Simulation summary

When a tetragonal Ta9VO25(100) slab (#82) (a half layer of O termination above TaO2, from the bulk band edges) is calculated with r²SCAN, the electron affinity is 4.65 eV.
We ran r2SCAN with HSE06 band edges on a radium interstitial in orthorhombic Ra2In2O5 (#46) (at the allowed chemical potentials that minimize its formation energy) (remark: further charges may be stable) and found that its formation energy with the Fermi level at midgap is 1.43 eV.
We ran r2SCAN+rVV10 on a tetragonal potassium hexabromostannate(100) slab (#128) (a half layer of Br termination above a half layer of Br and K2SnBr2) and found that its energy of occupied surface states above the valence band maximum is 0.25 eV and its direction-averaged surface stress (tensile positive) is 0.0 N/m.
We ran HSE on the complex formed by hydrogen in an interstitial position and oxygen in an interstitial position in β-silicon nitride (remark: the host may rearrange around O_i(-2)) and found that its complex binding energy (positive means attraction) for (H_i–O_i) (q = -3) from H_i (q = -1) + O_i (q = -2) is -0.65 eV.